First-principles data

PBE+U predicts that Cu2TaNbO6 in R3, no. 146 has a me* of 0.73 m_e.

DFT (LDA) predicts that W2Sn2S5Te3 in P3m1, no. 156 has a calculated electronic band gap of 0.00 eV.

DFT-PBEsol predicts that InGa2N2Sb in Imm2, no. 44 (+2% biaxial strain in the (001) plane) has a d_max from Ga to its first coordination shell of 1.936 angstrom and a strain along the (001) plane normal of -1.603 %.

DFT-PBEsol predicts that K2BiSbTe4 in C2/m, no. 12 (on the lattice of Tl2BiSbTe4) has a Debye temperature from elastic constants of 187.4 K.